Simulation summary

| crystal | theory | energy referenced to the starting point [eV] |
|---|---|---|
| SiO2: α-quartz with 3 O added, in charge state −2, structure 596c86 | r2SCAN meta-GGA | -1.08 |
| Si: silicon with 1 B and 1 H added, and 3 Si removed, structure d16d04 | r2SCAN meta-GGA | -0.55 |